First-principles data

formula & symmetry & case & method & remark & substitution energy E$_{sub}$ [eV] \\
\hline
Ba2FeWO6 & Fm-3m & Cu substituting for Fe, 1 in 4 & DFT (r2SCAN) & doubtful: the run may have ended in a false, metastable or unconverged electronic or spin state & 1.35 \\
ordered Hf$_{0.5}$Zr$_{0.5}$Cr$_{2}$ & F$\bar{4}$3m, #216 & Sc$_{Hf}$ defect, sublattice concentration 1/4 & MS2 & doubtful: it includes the strain energy of another functional's geometry & 0.74 \\
BaPtPd$_{2}$Ga$_{4}$ & R$\bar{3}$m, #166 & Al$_{Ga}$ defect (13-fold site), sublattice concentration 1/16 & hybrid DFT (HSE06) & - & -0.62 \\
Hf$_{4}$CuGaC$_{2}$ & P$\bar{6}$m2, #187 & Li$_{Cu}$ defect, sublattice concentration 1/4 & PET-OMat-S (machine-learned potential) & - & 0.57 \\
CrFeAs & P$\bar{6}$2m, #189 & Ni$_{Cr}$ defect, sublattice concentration 1/9 & hybrid DFT (HSE06) & not the ground state; doubtful: it includes the strain energy of another functional's geometry & -0.99 \\
Fr4TlF5 & I4 & O substituting for F (5-fold site), 1 in 15 & DFT (PBEsol) & - & 3.64 \\
L12 TaRh3 & Pm-3m & Mg substituting for Ta, 1 in 8 & DFT (r2SCAN) & - & 1.45 \\
manganese(II) selenide & I$\bar{4}$m2, #119 & Fe$_{Mn}$ defect, sublattice concentration 1/16 & DFT (PBEsol) & - & 0.80 \\
2H-YCuO2 & P63/mmc & As substituting for O, 1 in 16 & vdW-DF2 & doubtful: it includes the strain energy of another functional's geometry & 6.51 \\
In$_{3}$Ga$_{2}$AlAs$_{6}$ & Pmm2, #25 & Zn$_{Ga}$ defect, sublattice concentration 1/4 & DFT (r2SCAN) & doubtful & 0.74 \\
cubic antiperovskite Ca$_{3}$GeO & - & Te$_{Ge}$ defect, sublattice concentration 1/8 & SevenNet-0+D3(BJ) (machine-learned potential) & - & -1.60 \\
zinc-blende InAs & F-43m & Ru substituting for In, 1 in 16 & SCAN+rVV10 & doubtful: it includes the strain energy of another functional's geometry & 2.08 \\